{"compound": "Sr3Ca2Al5Sn", "space_group": "P-6m2, no. 187", "system": "Cd substitutional on Ca, 25% Cd doping", "method": "HSE06", "D(E) averaged from about 0.4 eV below to about 0.4 eV above E_F [states/eV per atom]": 0.343}
{"compound": "MgHg2ZnTe4", "space_group": "P3m1, no. 156", "system": "Au substitutional on Zn, 1 out of 4", "method": "HSE06", "calculated maximum gap around the Fermi energy [eV]": 0.711, "calculated HOMO-LUMO gap [eV]": 0.000}